Crystal  System  Theory  Remark  Energy change of the overall reaction per etched atom [eV]
fluorinated monoclinic HfO2(-111), with 18.3 F per nm²  reaction Hf* + 4 F* + 4 Hacac(g) → Hf vacancy + Hf(acac)4(g) + 4 HF(g) at a top Hf atom (originally bonded to 6 F; already out on the surface, 6.3 Å from its lattice site), in a rebuilt form of the surface, 1.31 nm² cell  ωB97M-V//r2SCAN+rVV10  r2SCAN+rVV10 missed its lab check on which materials etch; the surface has many rebuilt forms, and lower ones may exist; the surface is metastable, as it has a lower form  2.15